DFT results

| formula | space group | method | result |
|---|---|---|---|
| La8Sn5Sb | I-4 | r2SCAN meta-GGA | distance between the nearest lanthanum and tin atoms 3.25 Å; distance between the nearest lanthanum and antimony atoms 3.27 Å |
| YbPo | Fm-3m | r2SCAN+rVV10 | intensity reflection coefficient at 450 nm 28 %; intensity reflection coefficient at 550 nm 22 %; intensity reflection coefficient at 633 nm 21 %; intensity reflection coefficient at 650 nm 21 % |